When a substrate-free HfO2 film with a thickness of 6 cation layers, cut parallel to the (100) plane of the polar Pca21 crystal (polar axis c, 1×2 cell, bare, doped with 2 Al for Hf and 1 O vacancy per 51 Å² cell, dopants in the middle layers) is calculated with PBEsol on r2SCAN+rVV10 geometries (remark: not checked against measurements; the doped film is only metastable), the reaction energy for Al doping from corundum with monoclinic HfO2 as the by-product is 1.110 eV per Al and the size of the change in the vacuum-level discontinuity caused by doping is 0.32 eV.